ωB97X-D3(BJ) predicts that gaseous WCl4(OH) (name: tetrachloro(hydroxo)tungsten) has a Hirshfeld charge on the W atom of 0.59 e, a least positive Hirshfeld charge on one Cl atom of -0.21 e, a most positive Hirshfeld charge on one Cl atom of -0.09 e, a Hirshfeld charge on the hydroxo ligand of -0.04 e, a Hirshfeld spin population on the W atom of 0.75 and a lowest Hirshfeld spin population on one Cl atom of 0.05. ωB97X-D3(BJ) gives gaseous WCp(CO)(NO) (name: carbonyl(cyclopentadienyl)(nitrosyl)tungsten) (remark: a ground state's spin is unsure) a Hirshfeld charge on the W atom of 0.32 e, a Hirshfeld charge on the cyclopentadienyl ligand of 0.06 e, a Hirshfeld charge on the carbonyl ligand of -0.12 e and a Hirshfeld charge on the nitrosyl ligand of -0.26 e.